First-principles data

Within binary-encounter-Bethe (BEB) theory on Hartree-Fock orbitals with an ωB97M-V threshold, gaseous WClBr2 (name: dibromochlorotungsten) (remark: not checked against measurements; Hartree-Fock's electronic state may differ from DFT's) is found to have a ⟨σ_ion v⟩ for Maxwellian electrons at kT_e = 2 eV of 4.1e-16 m³/s, a ⟨σ_ion v⟩ for Maxwellian electrons at kT_e = 3 eV of 3.4e-15 m³/s, a ⟨σ_ion v⟩ for Maxwellian electrons at kT_e = 5 eV of 2.2e-14 m³/s and a ⟨σ_ion v⟩ for Maxwellian electrons at kT_e = 10 eV of 1.1e-13 m³/s. Within binary-encounter-Bethe (BEB) theory on Hartree-Fock orbitals with an ωB97M-V threshold, gaseous AuCl(PMe3) (name: chloro(trimethylphosphine)gold) (remark: not checked against measurements; Hartree-Fock's electronic state may differ from DFT's) is found to have a ⟨σ_ion v⟩ for Maxwellian electrons at kT_e = 2 eV of 6.9e-16 m³/s, a ⟨σ_ion v⟩ for Maxwellian electrons at kT_e = 3 eV of 5e-15 m³/s, a ⟨σ_ion v⟩ for Maxwellian electrons at kT_e = 5 eV of 3e-14 m³/s and a ⟨σ_ion v⟩ for Maxwellian electrons at kT_e = 10 eV of 1.5e-13 m³/s. gaseous ZrCl4 (name: zirconium tetrachloride) was studied in binary-encounter-Bethe (BEB) theory on Hartree-Fock orbitals with an ωB97M-V threshold (remark: not checked against measurements; Hartree-Fock's electronic state may differ from DFT's), where its ⟨σ_ion v⟩ for Maxwellian electrons at kT_e = 2 eV equals 1.9e-16 m³/s, its ⟨σ_ion v⟩ for Maxwellian electrons at kT_e = 3 eV equals 2.2e-15 m³/s, its ⟨σ_ion v⟩ for Maxwellian electrons at kT_e = 5 eV equals 1.8e-14 m³/s and its ⟨σ_ion v⟩ for Maxwellian electrons at kT_e = 10 eV equals 1e-13 m³/s. Within binary-encounter-Bethe (BEB) theory on Hartree-Fock orbitals with an ωB97M-V threshold, gaseous Rh(C5Me5)(CO)2 (name: dicarbonyl(pentamethylcyclopentadienyl)rhodium) (remark: not checked against measurements; Hartree-Fock's electronic state may differ from DFT's) is found to have a ⟨σ_ion v⟩ for Maxwellian electrons at kT_e = 2 eV of 1.4e-15 m³/s, a ⟨σ_ion v⟩ for Maxwellian electrons at kT_e = 3 eV of 7.8e-15 m³/s, a ⟨σ_ion v⟩ for Maxwellian electrons at kT_e = 5 eV of 4.3e-14 m³/s and a ⟨σ_ion v⟩ for Maxwellian electrons at kT_e = 10 eV of 2.2e-13 m³/s. Within binary-encounter-Bethe (BEB) theory on Hartree-Fock orbitals with an ωB97M-V threshold, gaseous Ir(N2) (name: (dinitrogen)iridium) (remark: not checked against measurements; Hartree-Fock's electronic state may differ from DFT's) is found to have a ⟨σ_ion v⟩ for Maxwellian electrons at kT_e = 2 eV of 5.2e-16 m³/s, a ⟨σ_ion v⟩ for Maxwellian electrons at kT_e = 3 eV of 3.3e-15 m³/s, a ⟨σ_ion v⟩ for Maxwellian electrons at kT_e = 5 eV of 1.7e-14 m³/s and a ⟨σ_ion v⟩ for Maxwellian electrons at kT_e = 10 eV of 7.2e-14 m³/s. gaseous BMe2(iPr) (name: isopropyldimethylborane) was studied in binary-encounter-Bethe (BEB) theory on Hartree-Fock orbitals with an ωB97M-V threshold (remark: not checked against measurements), where its ⟨σ_ion v⟩ for Maxwellian electrons at kT_e = 2 eV equals 2.4e-16 m³/s, its ⟨σ_ion v⟩ for Maxwellian electrons at kT_e = 3 eV equals 2.3e-15 m³/s, its ⟨σ_ion v⟩ for Maxwellian electrons at kT_e = 5 eV equals 1.8e-14 m³/s and its ⟨σ_ion v⟩ for Maxwellian electrons at kT_e = 10 eV equals 1e-13 m³/s. gaseous BBr3(NCMe) (name: (acetonitrile)tribromoboron) was studied in binary-encounter-Bethe (BEB) theory on Hartree-Fock orbitals with an ωB97M-V threshold (remark: not checked against measurements), where its ⟨σ_ion v⟩ for Maxwellian electrons at kT_e = 2 eV equals 7.8e-16 m³/s, its ⟨σ_ion v⟩ for Maxwellian electrons at kT_e = 3 eV equals 5.8e-15 m³/s, its ⟨σ_ion v⟩ for Maxwellian electrons at kT_e = 5 eV equals 3.4e-14 m³/s and its ⟨σ_ion v⟩ for Maxwellian electrons at kT_e = 10 eV equals 1.6e-13 m³/s. Within binary-encounter-Bethe (BEB) theory on Hartree-Fock orbitals with an ωB97M-V threshold, gaseous GeF4(NH3) (name: amminetetrafluorogermanium) (remark: not checked against measurements) is found to have a ⟨σ_ion v⟩ for Maxwellian electrons at kT_e = 2 eV of 1.7e-17 m³/s, a ⟨σ_ion v⟩ for Maxwellian electrons at kT_e = 3 eV of 3e-16 m³/s, a ⟨σ_ion v⟩ for Maxwellian electrons at kT_e = 5 eV of 3.8e-15 m³/s and a ⟨σ_ion v⟩ for Maxwellian electrons at kT_e = 10 eV of 3.3e-14 m³/s. gaseous Sb(NMe2) (name: (dimethylamido)antimony) was studied in binary-encounter-Bethe (BEB) theory on Hartree-Fock orbitals with an ωB97M-V threshold (remark: not checked against measurements; a ground state's spin is unsure), where its ⟨σ_ion v⟩ for Maxwellian electrons at kT_e = 2 eV equals 1e-15 m³/s, its ⟨σ_ion v⟩ for Maxwellian electrons at kT_e = 3 eV equals 5.4e-15 m³/s, its ⟨σ_ion v⟩ for Maxwellian electrons at kT_e = 5 eV equals 2.5e-14 m³/s and its ⟨σ_ion v⟩ for Maxwellian electrons at kT_e = 10 eV equals 1e-13 m³/s. gaseous PdO2 (name: palladium dioxide) was studied in binary-encounter-Bethe (BEB) theory on Hartree-Fock orbitals with an ωB97M-V threshold (remark: not checked against measurements; its ionization threshold is unsure; Hartree-Fock's electronic state may differ from DFT's; a ground state's spin is unsure; spin-contaminated), where its ⟨σ_ion v⟩ for Maxwellian electrons at kT_e = 2 eV equals 7.4e-17 m³/s, its ⟨σ_ion v⟩ for Maxwellian electrons at kT_e = 3 eV equals 7.5e-16 m³/s, its ⟨σ_ion v⟩ for Maxwellian electrons at kT_e = 5 eV equals 5.9e-15 m³/s and its ⟨σ_ion v⟩ for Maxwellian electrons at kT_e = 10 eV equals 3.7e-14 m³/s. gaseous RuOI (name: iodooxoruthenium) was studied in binary-encounter-Bethe (BEB) theory on Hartree-Fock orbitals with an ωB97M-V threshold (remark: not checked against measurements; its ionization threshold is unsure; Hartree-Fock's electronic state may differ from DFT's; a ground state's spin is unsure), where its ⟨σ_ion v⟩ for Maxwellian electrons at kT_e = 2 eV equals 5.5e-16 m³/s, its ⟨σ_ion v⟩ for Maxwellian electrons at kT_e = 3 eV equals 3.8e-15 m³/s, its ⟨σ_ion v⟩ for Maxwellian electrons at kT_e = 5 eV equals 2.1e-14 m³/s and its ⟨σ_ion v⟩ for Maxwellian electrons at kT_e = 10 eV equals 9.1e-14 m³/s. Within binary-encounter-Bethe (BEB) theory on Hartree-Fock orbitals with an ωB97M-V threshold, gaseous GeMe3(OtBu) (name: (tert-butoxy)trimethylgermane) (remark: not checked against measurements) is found to have a ⟨σ_ion v⟩ for Maxwellian electrons at kT_e = 2 eV of 3.9e-16 m³/s, a ⟨σ_ion v⟩ for Maxwellian electrons at kT_e = 3 eV of 3.5e-15 m³/s, a ⟨σ_ion v⟩ for Maxwellian electrons at kT_e = 5 eV of 2.6e-14 m³/s and a ⟨σ_ion v⟩ for Maxwellian electrons at kT_e = 10 eV of 1.5e-13 m³/s.